Simulation summary

interstitial H near the interface of Si3N4 on GaN(1-100), 0.0 Å into the GaN from interface 2, bonded to 1 N at charge +1, bonded to 1 Si at charge -1 by TASK (remark: one site in one model; shallow levels aren't counted; its depth differs with its charge) → thermodynamically stable charge state for E_F at the GaN valence band maximum 1 e, stable charge state at the CBM of GaN -1 e
decomposition of SiH3CH3* to SiH2CH3* + H* on Ni/Si-terminated NiSi(111) preloaded with 1.9 (Cp)/nm², supercell area of 1.54 nm² by r2SCAN+rVV10//rev-vdW-DF2 (remark: the same calculation in rev-vdW-DF2 missed its lab check on clean surfaces' barriers; any barrier to entering the layer is left out) → E_TS relative to the gas-phase reactant -0.24 eV
OH-functionalized Si(111) surface with one group bonded to each top-layer Si, band of the Si-O stretch of OH bonded to Si (4 modes per cell) at the reacting site after the step O-H* + MoO2Cl2 → O-MoO2Cl* + HCl, 1.2 nm² surface cell by r2SCAN+rVV10 (remark: an idealized termination; the product may have lower forms) → minimum harmonic wavenumber among the band's modes 804 1/cm, highest harmonic frequency in the band 835 1/cm, harmonic wavenumber for polarization perpendicular to the surface 828 1/cm, band position (harmonic, electric vector parallel to the surface) 812 1/cm
aqueous conversion of [Fe(C5H8NO4)(OH)(H2O)3]⁺ (octahedral, sextet, ligand bound by 1 amine N and 1 carboxyl O, protonated at carboxyl O) to [Fe(C5H8NO4)(OH)(H2O)3]⁺ (octahedral, sextet, ligand bound by 2 carboxyl O, protonated at amine N), ligand, in any protonation state: L-glutamate by r2SCAN-D4/SMD//B3LYP-D4 with no outer waters (remark: not checked against measurements) → change in standard Gibbs free energy at 25 °C -8.7 kJ mol⁻¹
N replacing O near the interface of an amorphous Al2O3 layer on amorphous InGaZnO4, site in the amorphous InGaZnO4 film, 0.6 Å off interface 2, bonds to 1 aluminum, 1 gallium and 1 indium by HSE06 hybrid DFT (remark: one site in one model) → total spin magnetization in charge state 0 1 μB, shortest bond length of the N atom, to Al, charge state 0 1.827 Å, IAO charge of the N atom, charge state 0 -0.70 e, maximum Hirshfeld spin moment on a single atom (N), charge state 0 0.75 μB
bare (001) surface of C54-TiSi2, Mo atom (bonded to O and 4 Cl, and to 2 Si and Ti of the surface) of intact adsorbed MoOCl4, adsorption density 0.64 nm⁻² by r2SCAN ΔSCF on r2SCAN+rVV10 geometries (remark: its lab check passed, but had no case like this; the thin slab distorts; the surface is metastable, as it has a lower form; partly dissociated, with a bond stretched by over 18%; its calibration, in a metal, may not carry over; at best metastable, as a reacted form is lower; about the mean of a spin-split line; less sure for a transition metal in a compound) → Mo 3d5/2 binding energy (referenced to the Fermi level, calibrated to one measured line) 228.52 eV
rhombohedral Bi2Te3, substitutional phosphorus on the tellurium site (P(Te)), site 6c, coordination Bi ×3, Te ×2, d_avg = 3.36 Å, growth conditions minimizing the defect's E_form, μ_P − μ_P(element) = 0 eV, μ_Te − μ_Te(element) = -0.45 eV by r2SCAN+rVV10 with HSE06 band edges (remark: not checked against measurements) → charge-state +1 formation energy (E_F at the VB maximum) 1.30 eV, charge-state -1 formation energy (E_F at the VB maximum) 1.10 eV, energy of defect formation with the Fermi level at the gap centre 0.68 eV
H at the coincidence interface of Mo(110) with two sheets of graphene, one solute atom per 1.12 nm², matched at 16:22 surface cells, rotated by 6.2°, graphene strained by -0.1% and -2.6% by rev-vdW-DF2 (remark: not checked against measurements; an idealized interface, with no sites tried inside the graphene) → E_seg at the most stable segregation site, relative to an interstitial site in bulk Mo (negative if bound) -1.00 eV
Ga at the As site near the In0.5Ga0.5As(110) interface with Al2O3 on top, depth 3.1 Å into In0.5Ga0.5As from interface 1 (top In0.5Ga0.5As(110)/Al2O3 interface), bonded to 2 Ga and 2 In by HSE06 hybrid DFT (remark: one site in one model) → total spin magnetization in charge state -1 1 μB, d(Ga–Ga), shortest bond of the Ga atom, q = -1 2.373 Å, IAO charge of the Ga atom, charge state -1 -0.36 e, maximum Hirshfeld spin moment on a single atom (Ga), charge state -1 0.23 μB
bare Ta(110), Ta atom (in Cl4Ta; bonded to 4 Cl, and to Ta of the surface) of the adsorbed product of the step TaCl5 → TaCl4* + Cl*, coverage 0.81 per nm² by r2SCAN ΔSCF on r2SCAN+rVV10 geometries (remark: not checked against measurements; the product may have lower forms; less sure for a transition metal in a compound) → work-function-corrected Ta 4f7/2 binding energy shift vs. Ta with 5 bonded Cl neighbours in TaCl5 vapour (Φ of the adsorbate-free surface added) -5.77 eV, initial-state Ta 4f7/2 binding energy shift (vs. Ta bound to 5 Cl in gaseous TaCl5, work function of the adsorbate-free surface added) -2.38 eV, final-state (FS) term of the Ta 4f7/2 CLS (ref. Ta bound to 5 Cl in TaCl5 gas, adsorbate-free surface WF added) -3.39 eV
rupture by HF in an aqueous medium of the silicon-silicon bond in the Si(OH)3-Si(GeH3)3 cluster used to model SiGe, 3 additional explicit water molecules, 1 M etchant, associative mechanism by r2SCAN-D4/SMD//B3LYP-D4 (remark: this method missed its lab check) → G_rel of the reactant complex (RC) at 25 °C, with the infinitely separated reactants set to zero 9.2 kJ mol⁻¹, free energy of TS1 (Si–F formation with H transfer) relative to the isolated reactants at 25 °C 48.5 kJ mol⁻¹, ΔG for forming the first intermediate, an adduct, from the separate reactants at 25 °C 29.3 kJ mol⁻¹, ΔG(TS2, Si–Si cleavage) vs. separated reactants at 25 °C 54.3 kJ mol⁻¹, ΔG(IM2) relative to isolated reactants (bond cleaved, new group on central atom, T = 25 °C) 28.2 kJ mol⁻¹, ΔG(TS3, 3 H transfers) vs. separated reactants at 25 °C 28.0 kJ mol⁻¹
amorphous In-Zn-O with In:Zn = 5:1, O atom (neighbours In at 2.05 Å (which has 5 O), In at 2.11 Å (6 O), In at 2.12 Å (6 O)), defect-free quenched configuration #1, spectral broadening 1 eV, measured ZnO peak used as the energy calibration standard by LAK with a full core hole on r2SCAN geometries (remark: not checked against measurements; a learned potential made the glass) → O K-edge absorption cross section at the 1st of 2 peaks 0.81 Mb, σ_abs at O K-edge peak 2 of 2 0.77 Mb
decomposition of surface-bound CH4 to surface-bound CH3 and hydrogen adatom on Rh(100) by RPBE//rev-vdW-DF2 (remark: not checked against measurements) → energy change of the surface reaction, each species adsorbed on its own 0.28 eV
ordered Hf0.5Zr0.5O2 (No. 7), vacancy–gallium defect pair (v(O)–Ga(Hf)), polar orthorhombic phase, Hf and Zr in alternate (001) planes, charge -2, spin 1/2, on the O site with 2 Hf and 1 Zr at a mean 2.11 Å, about C1 symmetry, nucleus: Ga with 2 O at 1.97 to 2.04 Å, part of the defect, 3.05 Å from the atom with the most spin by HSE06 hybrid DFT (remark: the isotropic part lacks core polarization) → isotropic hyperfine parameter a(⁶⁹Ga) 669 MHz, ⁶⁹Ga anisotropic hyperfine parameter b (A∥ = a + 2b) 54.6 MHz
pristine (111) facet of Al, ordered monolayer of the phosphonic acid C6H7O3P (R-PO(OH)2 → RPO3H* + ½ H2, R = phenyl), surface density 4.15 molecules per nm², 2 in each cell by r2SCAN+rVV10 on rev-vdW-DF2 geometries (remark: this kind of calculation missed its lab check; such changes were mostly too negative; a thicker slab binds a little more weakly) → work function change upon coating -2.06 eV
fluorinated α-Al2O3(1-102) with 8.2 terminal and 8.2 bridging F per nm², etch step *AlF + *O + HCl(g) → *AlF-Cl + *O-H (HCl splitting its H-Cl bond), at a site with one Al that starts bonded to O at 1.83, O at 1.85, O at 1.88, O at 1.94, O at 2.00 and F at 1.93 Å, 1.22 nm² cell by r2SCAN+rVV10 (remark: the surface is metastable, as it has a lower form) → E_HOMO − E_vac of the slab before reaction -11.29 eV, slab LUMO energy vs. vacuum before the reaction step -5.05 eV
the reaction HCOOH* → HCO* + OH* on Ir(211) precovered with 1.6 (EtCp) per nm², 1.82 nm² cell by harmonic transition-state theory on rev-vdW-DF2 (remark: this method missed its lab check on clean surfaces' barriers) → log10 of the forward rate constant in s⁻¹ at 200 °C 6.8, log10 of the forward rate constant in s⁻¹ at 300 °C 7.8, log10 of the forward rate constant in s⁻¹ at 400 °C 8.5, log10 of the reverse reaction rate per site in s⁻¹ at unit coverages and 300 °C 0.4
gas-phase dissociative electron attachment e⁻ + Si(GeH3)(NMe2)3 → Si(NMe2)3⁻ + GeH3 by ωB97M-V//ωB97X-D3(BJ) (remark: not checked against measurements) → thermodynamic threshold energy at 0 K 2.13 eV
amorphous In-Ga-Zn oxide (In:Ga:Zn = 3:2:1), O atom (neighbours Ga at 1.86 Å (which has 4 O), Ga at 1.88 Å (4 O), In at 2.07 Å (5 O)), defect-free, quenched sample 2, 1 eV broadening, energy scale calibrated to ZnO's measured peak by LAK with a full core hole on r2SCAN geometries (remark: not checked against measurements; a learned potential made the glass) → O K-edge absorption cross section at the 1st of 2 peaks 1.06 Mb, σ_abs at O K-edge peak 2 of 2 0.81 Mb
wurtzite GaN (P63mc), Sc on Ga's site next to interstitial N, net spin 1 μB at charge 0 and 0 μB at charge -1 by HISS (remark: such values missed their lab check) → ΔE_rel at q = 0, initial geometry q = -1 1.09 eV, Huang–Rhys factor S for relaxation in charge state 0 from the geometry of charge state -1 36, effective vibrational energy ħΩ of the charge 0 state along the 0/-1 configuration coordinate 27 meV, ΔE_rel at q = -1, initial geometry q = 0 0.91 eV, Huang–Rhys factor S for relaxation in charge state -1 from the geometry of charge state 0 18, effective vibrational energy ħΩ of the charge -1 state along the 0/-1 configuration coordinate 46 meV
the reaction SiCl2* → SiCl* + Cl* on Sc/Si-terminated ScSi(010) (axes c < a < b) by harmonic transition-state theory on RPBE//rev-vdW-DF2 (remark: a bond is so stretched that an adsorbate may be little more than its pieces; the saddle is mainly another motion than the bond's breaking) → log10 of the reverse reaction rate per site in s⁻¹ at unit coverages and 300 °C 1.3
reaction 1/2 [NiCl2]2(g) + 5/2 SiH4(g) → NiSi2(s) + 1/2 SiCl4(g) + 5 H2(g) by rev-vdW-DF2 (remark: this method missed its lab check, putting depositions too far uphill) → ZPE-uncorrected reaction energy (electronic energies only) -3.90 eV, Δ_rG at 200 °C, p_i = 1 bar for every gas -4.98 eV, Δ_rG at 300 °C, p_i = 1 bar for every gas -5.17 eV, Δ_rG at 400 °C, p_i = 1 bar for every gas -5.38 eV
InGaZnO4 in non-crystalline form, reaction Ga-O + HBr → Ga-Br + H-O of one molecule with one Ga-O bond, product end of the path, representative 1.84 Å Ga–O bond, Ga with 4 O, departing O with 2 Ga and 1 Zn at 118° and 122° to the bond by r2SCAN+rVV10 (remark: a learned potential made the glass; other bonds change too; the molecule falls apart with no barrier; the attacked bond doesn't fully break) → r(Ga_attacked–O_leaving) 1.98 Å, d(Ga–Br) between the attacked atom and the Br from the molecule 2.50 Å, distance between the attacking molecule's bromine and the transferring hydrogen 3.10 Å, interatomic distance between the departing O and the migrating H 0.98 Å
single Ge adatom on a clean TiN(111) slab terminated by Ti by transition-state theory on RPBE with rev-vdW-DF2's prefactor (remark: the same calculation in r2SCAN+rVV10 missed its lab check on barriers; the program warned about an electronic state; the slab's magnetism may be an artefact) → site-to-site jump frequency per path along the easiest direction at 25 °C 5.5e+08 s⁻¹, site-to-site jump frequency per path along the easiest direction at 100 °C 3e+09 s⁻¹, site-to-site jump frequency per path along the easiest direction at 250 °C 2.1e+10 s⁻¹, site-to-site jump frequency per path along the easiest direction at 400 °C 6.1e+10 s⁻¹